Be12BC5 in P4/mmm, no. 123 by r2SCAN → ΔH_f -0.22 eV atom⁻¹
WLu2O6 in P2/c, no. 13 by r2SCANh → ΔH_f -3.28 eV atom⁻¹
Li2Ca6Sc4O11 in R-3m by r2SCAN → ΔH_f -2.98 eV atom⁻¹
CdHgSi2As4 in I-4, no. 82 by HSEsol → ΔH_f -0.14 eV atom⁻¹